tetragonal Cd2GeSiN4 [I-4]; r2SCAN; cell volume per atom: 12 Å^3/atom